DFT results

An H atom (of a hydroxyl; nearest O at 0.974 and 1.82 Å; its O has Ga at 1.86 Å (which has 4 O)) at interstitial H (charge -1; as a hydroxyl; nearest metals Ga at 2.2 Å, Ga at 2.3 Å, Ga at 2.6 Å, Zn at 2.7 Å and Ga at 2.8 Å) in a-InGaZnO₄ (cooling rate 270 K/ps) was studied in LAK on r2SCAN geometries (remark: such values missed their lab check, which had only other elements; a learned potential made the glass; metals trap two of the electrons, and in HSE06 such forms are almost never as stable as charge +1; includes a lasting rearrangement of the glass), where its quadrupolar coupling C_Q(²H) equals 0.261 MHz and its η (EFG) equals 0.12.